Calculated properties

DFT (PBE) predicts that hexagonal Ag$_{2}$CuSn in P$\bar{6}$m2, hexagonal has a calculated band gap of 0.00 eV.
HSE06@PBE predicts that trigonal ordered Sn$_{0.5}$Si$_{0.5}$C in P3m1, trigonal (+3% [1$\bar{1}$00] uniaxial strain) has a calculated band gap of 1.64 eV.
PBE+D3(BJ) predicts that AlB3N4 in Imm2 has a calculated band gap of 2.91 eV.
PBE+D3(BJ) predicts that rhombohedral NaO$_{2}$Tl in R$\bar{3}$m, rhombohedral has a calculated band gap of 0.61 eV.
DFT-LDA predicts that rhombohedral CoNi$_{3}$Si$_{4}$ in R3, rhombohedral (sheared by +6.75% between the [0001] and [11$\bar{2}$0] axes) has a calculated band gap of 0.00 eV.
DFT (PBEsol) predicts that a 2D sheet of CNb$_{2}$S$_{2}$ (ε = +3% along the shortest lattice translation, zero transverse strain) has a calculated band gap of 0.00 eV.
GFN1-xTB (tight binding) predicts that rhombohedral ordered Ge$_{0.5}$Si$_{2.5}$C in R3m, rhombohedral (under biaxial strain of +2% in the (0001) plane, other dimensions fixed) (remark: doubtful: it relaxed to a cell whose proportions differ from the given one's by over 8%) has a calculated band gap of 0.10 eV.
DFT (PBE) predicts that tetragonal Cu$_{3}$NiRu in I4mm, tetragonal has a calculated band gap of 0.00 eV.